Computed values

- clean Cu(111) surface, surface Cu atom (bonded to H and 9 Cu, and to C of the adsorbate; 0.4 Å above the adsorbate-free surface's top heavy atom) beside the adsorbed product of the step C5H5* → C5H4* + H* (earlier: Cp is adsorbed alone), 1.14 nm⁻² coverage: RPBE ΔSCF on r2SCAN+rVV10 geometries (remark: its lab check passed, but had no case like this; the product may have lower forms) binding energy of the Cu 2p3/2 photoemission line (zero at the Fermi level, calibrated using one measured line) 932.60 eV, Cu 2p3/2 binding energy shift relative to the substrate peak -0.21 eV